Computed values

[BEEF-vdW] ScAu2Si (space group Cmcm), (001) surface, 13.9 Å film: density of states N(E) averaged over approximately EF ± 0.2 eV = 0.488 states/eV per atom
[HSE06 hybrid DFT] Rb2AgVSe4 (space group Fddd): computed lowest direct band-gap energy E_dir = 2.134 eV